Simulation summary

We ran DFT-PBEsol on Mg-Hf co-doped h-BN-like AlN (8.33% Mg, 8.33% Hf of cation sites), constrained to be planar (epitaxially strained to the (0001) plane of the wurtzite phase at 0% biaxial strain, single Al$_{40}$Mg$_4$Hf$_4$N$_{48}$ SQS) (remark: not checked against measurements) and found that its relative energy (wurtzite film = 0) is 288.9 meV per formula unit.
We ran HSE06 on r²SCAN+rVV10 geometries on layered hexagonal (held flat) GaN with Ca on 8.33% of the cation sites and Zr on 8.33% of the cation sites (clamped to the wurtzite phase's (0001) plane at -2% biaxial strain, one quasi-random Ga40Ca4Zr4N48 cell) (remark: not checked against measurements) and found that its relative energy (wurtzite film = 0) is 523.5 meV per formula unit.
We ran DFT-r2SCAN on layered hexagonal (held flat) AlN with Zn on 8.33% of the cation sites and Ti on 8.33% of the cation sites (clamped to the wurtzite phase's (0001) plane at +3% biaxial strain, one quasi-random Al40Zn4Ti4N48 cell) (remark: not checked against measurements) and found that its relative energy (wurtzite film = 0) is 169.8 meV per formula unit.
We ran DFT-PBEsol on ZnO with 8.33% cation-site Ca doping in the layered-hexagonal (h-BN-type) phase, layers held planar (epitaxially strained to the (0001) plane of the wurtzite phase at -1% biaxial strain, single Zn$_{44}$Ca$_4$O$_{48}$ SQS) (remark: not checked against measurements) and found that its relative energy (wurtzite film = 0) is 261.3 meV per formula unit.